Calculated properties

Compound, Case, Theory, Remark, log10 of the upper-bound first-order rate constant (s⁻¹) in the high-pressure limit at 200 °C, log10 of the upper-bound first-order rate constant (s⁻¹) in the high-pressure limit at 300 °C, log10 of the upper-bound first-order rate constant (s⁻¹) in the high-pressure limit at 400 °C
gas-phase reaction SbBr → Sb + Br, -, a collision-limit estimate on ωB97M(2)//PBE0-D3(BJ), not checked against measurements, -13.3, -8.4, -5.1
gas-phase reaction YCl2(hmds) → YCl2 + hmds, hmds: bis(trimethylsilyl)amido, a collision-limit estimate on ωB97M-V//PBE0-D3(BJ), not checked against measurements, -34.4, -24.7, -17.8